{"formula": "non-crystalline InGaZnO4 carrying 6.9 OH per nm² of surface", "case": "C atom (in C5H8InO3; bonded to H and 2 C) of the adsorbed product of the step O-In(acac)2* + H2O → O-In(OH)(acac)* + Hacac (earlier: In(acac)3 binds at O-H and loses acac as Hacac), adsorbed at an areal density of 0.86/nm²", "xc": "r2SCAN ΔSCF on r2SCAN+rVV10 geometries", "remark": "not checked against measurements; one small patch, and a learned potential made the glass; the surface is metastable, as it has a lower form; the product may have lower forms", "initial-state part of the C 1s shift (relative to C bonded to H and 2 C in gaseous In(acac)3) [eV]": 0.15, "final-state (screening) part of the C 1s shift (relative to C bonded to H and 2 C in gaseous In(acac)3) [eV]": -0.73}
{"formula": "NH2/NH-terminated β-Si3N4(0001) with 6.0 NH2 nm⁻² and 6.0 NH nm⁻²", "case": "C atom (in C6H20N4Ta; bonded to 3 H and N; one of 6 alike) of the adsorbed product of the step N-Ta(NMe2)4* + NH3 → N-Ta(NH2)(NMe2)3* + HNMe2 (earlier: Ta(NMe2)5 binds at N-H and loses NMe2 as HNMe2), adsorbed at an areal density of 0.67/nm²", "xc": "r2SCAN ΔSCF on r2SCAN+rVV10 geometries", "remark": "not checked against measurements; the product may have lower forms", "initial-state part of the C 1s shift (relative to C bonded to 3 H and N in gaseous Ta(NMe2)5) [eV]": -0.17}
{"formula": "low-cristobalite SiO2 (101) facet terminated by single silanols at 4.9/nm²", "case": "C atom (in C10H10LaO3; bonded to H and 2 C; C-C 1.38 to 1.49 Å) of the adsorbed product of the step O-La(C5H5)2* + O3 → O-La(C5H5)(C5H5O3)* (earlier: LaCp3 binds at O-H and loses Cp as CpH), adsorbed at an areal density of 0.61/nm²", "xc": "r2SCAN ΔSCF on r2SCAN+rVV10 geometries", "remark": "not checked against measurements; the product may have lower forms", "initial-state part of the C 1s shift (relative to C bonded to H, 2 C and La in gaseous LaCp3) [eV]": -0.28}
{"formula": "4H-SiC(11-20)/SiO2 interface structure", "case": "C atom (bonded to 3 Si at 1.78 to 1.79 Å; 2.1 Å from the defect's centre; 3.5 Å into the 4H-SiC from the interface) at a Si vacancy (charge -3; spin moment 1 μB; 5.3 Å into the 4H-SiC from the interface) in a stack", "xc": "PBEsol ΔSCF on HSE06 geometries", "remark": "atoms' shifts narrowly missed their lab check; one small model of the interface", "C 1s initial-state shift with respect to the average binding energy in the interior of the 4H-SiC without the defect [eV]": -2.49, "final-state (FS) part of the carbon 1s photoemission line shift from the interior average of the 4H-SiC in the absence of the defect [eV]": -0.25}
{"formula": "clean (0001) surface of titanium", "case": "C atom (in C6H12NSi2; bonded to 3 H and Si; C-Si 1.86 Å) of reacted SiMe3(NHSiMe3) (split into C6H12NSi2 (on Ti) and 7 × H (on Ti)), adsorbed at an areal density of 0.84/nm²", "xc": "r2SCAN ΔSCF on r2SCAN+rVV10 geometries", "remark": "not checked against measurements; other products may be lower", "initial-state part of the C 1s shift (relative to C bonded to 3 H and Si in gaseous SiMe3(NHSiMe3), after adding the adsorbate-free surface's work function) [eV]": 1.56}
{"formula": "bare TiN (100) substrate", "case": "C atom (bonded to 2 H, O and C; one of 4 alike) of intact adsorbed Si(OEt)4, adsorbed at an areal density of 0.86/nm²", "xc": "r2SCAN ΔSCF on r2SCAN+rVV10 geometries", "remark": "not checked against measurements", "initial-state part of the C 1s shift (relative to C bonded to 2 H, O and C in gaseous Si(OEt)4, after adding the adsorbate-free surface's work function) [eV]": 0.28}
{"formula": "hydroxylated bixbyite In2O3(111), with 3.4 bridging OH per nm²", "case": "C atom (in C2F3O2; bonded to 2 O and C) of the adsorbed product of the step OH* + CF3COOH → O2CCF3* + H2O, coverage 0.56 per nm²", "xc": "r2SCAN ΔSCF on r2SCAN+rVV10 geometries", "remark": "not checked against measurements; the product may have lower forms", "initial-state C 1s CLS vs. C with 2 O and one C as nearest neighbors in CF3COOH vapor [eV]": -0.97}
{"formula": "bare Si(111), with adatoms and rest atoms (2×2)", "case": "C atom (bonded to 2 H, O and C) of intact adsorbed EtOH, adsorbed at an areal density of 0.65/nm²", "xc": "r2SCAN ΔSCF on r2SCAN+rVV10 geometries", "remark": "not checked against measurements; the real surface's full reconstruction is left out", "initial-state part of the C 1s shift (relative to C bonded to 2 H, O and C in gaseous EtOH) [eV]": 2.19}
{"formula": "fluorinated wurtzite ZnO(10-10) with 11.9 F per nm²", "case": "C atom (bonded to H and 2 C) of intact adsorbed hexafluoroacetylacetone (enol), adsorbed at an areal density of 0.75/nm²", "xc": "r2SCAN ΔSCF on r2SCAN+rVV10 geometries", "remark": "not checked against measurements; the surface is metastable, as it has a lower form; at best metastable, as a reacted form is lower; a bond of the surface opens", "initial-state part of the C 1s shift (relative to C bonded to H and 2 C in gaseous Hhfac) [eV]": 1.17}
{"formula": "clean (111) surface of copper", "case": "C atom (bonded to 3 H and C; one of 12 alike) of intact adsorbed Hf(OtBu)4, adsorbed at an areal density of 0.67/nm²", "xc": "r2SCAN ΔSCF on r2SCAN+rVV10 geometries", "remark": "not checked against measurements", "initial-state part of the C 1s shift (relative to C bonded to 3 H and C in gaseous Hf(OtBu)4, after adding the adsorbate-free surface's work function) [eV]": 1.13}
{"formula": "clean (111) surface of platinum", "case": "C atom (in C2H5Ga; bonded to 3 H and C) of reacted GaEt3 (split into C2H5Ga (on Pt) and 2 × C2H5 (on Pt)), adsorbed at an areal density of 0.94/nm²", "xc": "r2SCAN ΔSCF on r2SCAN+rVV10 geometries", "remark": "not checked against measurements; other products may be lower", "initial-state part of the C 1s shift (relative to C bonded to 3 H and C in gaseous GaEt3, after adding the adsorbate-free surface's work function) [eV]": 1.59}